Simulation summary

formula & space group & system & theory & remark & result \\
\hline
BiPt6Ti & No. 166 & non-spin-polarized & r2SCAN meta-GGA & - & volume 17.0 Å³ per atom \\
CuZn7Al7GeP8S8 & Cm & - & HSE06 hybrid DFT & - & calculated band gap 1.71 eV \\
chalcopyrite ZnSiSb2 & - & (101) slab & r2SCAN meta-GGA & - & ionization energy 4.58 eV \\
V3CuO8 & No. 2 & - & r²SCAN+rVV10 & - & bulk modulus 62 GPa \\
Al3HgLiSi3O12 & No. 2 & - & HSE06 hybrid DFT & - & calculated band gap 4.86 eV \\
ZnCd7Se8S8 & No. 146 & - & r2SCAN meta-GGA & - & magnetic moment 0.00 μB per atom \\
VAg2O4 & No. 166 & - & r2SCAN meta-GGA & - & formation energy -1.32 eV per atom \\
AlGa4LuLa2O12 & No. 73 & - & HSE06 hybrid DFT & - & calculated band gap 5.24 eV \\
WTl2O6 & No. 13 & - & HSE06 hybrid DFT & - & calculated band gap 2.51 eV \\
SnHfO4 & No. 13 & - & r2SCAN meta-GGA & - & formation energy -2.81 eV per atom \\
TaTiS & No. 59 & - & r2SCAN meta-GGA & - & magnetic moment 0.00 μB per atom \\
V3Ca5O13 & No. 174 & - & r²SCAN+rVV10 & - & volume 13.8 Å³ per atom \\
Ti5ScN3 & No. 74 & neutral nitrogen monovacancy (VN) & r2SCAN meta-GGA & - & change of the net moment by a vacancy 0.00 μB \\
Cm3TaO7 & No. 63 & - & HSE06 hybrid DFT & - & calculated band gap 4.43 eV \\
Tb2ScNi2 & R-3 & - & r2SCAN meta-GGA & 4f moments left out & magnetic moment 0.00 μB per atom \\
KNaB2Te2O10 & Pna21 & - & r2SCAN meta-GGA & - & magnetic moment 0.00 μB per atom \\
SrScSb & I4/mmm & - & r2SCAN meta-GGA & - & bulk modulus 47 GPa \\
ReHf & No. 227 & - & DFT (PBEsol) & - & volume 16.8 Å³ per atom \\
LiZn4AlSi6S6 & Cmc21 & - & DFT (PBEsol) & - & magnetic moment 0.00 μB per atom \\
Cs2Sb3As3Te & P-1 & - & r²SCAN+rVV10 & - & shear modulus 4 GPa; Young's modulus 12 GPa \\
VNd7O4Se8 & No. 55 & - & r2SCAN meta-GGA & 4f moments left out; the magnetic order is undecided & magnetic moment 0.10 μB per atom \\
VCu2BaO5 & No. 19 & - & r2SCAN meta-GGA & - & density 5.12 g/cm³; energy above competing phases 74 meV/atom; cohesive energy 5.23 eV/atom \\
Zr2InN2 & No. 129 & - & r2SCAN meta-GGA & - & volume 15.9 Å³ per atom \\
TiBiNaO4 & No. 14 & - & r2SCAN meta-GGA & - & electron mass in the lightest direction 0.84 mₑ; electrons' distance to the next band at their edge 0.00 eV; electrons' least distance to the next band, among the states near their edge 0.00 eV; distance from the electrons' edge to the other spin's 0.00 eV; hole mass in the lightest direction 0.84 mₑ; holes' distance to the next band at their edge 0.00 eV \\